non-crystalline InGaZnO₄ formed by cooling at 270 kelvin per picosecond, O atom (bonded to 1 Ga and 2 Zn; 2.78 Å from the defect) at interstitial H (charge -1; as H on metal; nearest metals Ga at 1.6 Å, Ga at 2.0 Å, In at 2.6 Å, Zn at 3.5 Å and Zn at 3.5 Å) by LAK on r²SCAN geometries (remark: such values missed their lab check; a learned potential made the glass; usually not the lowest form at this charge) → C_Q(¹⁷O) 4.95 MHz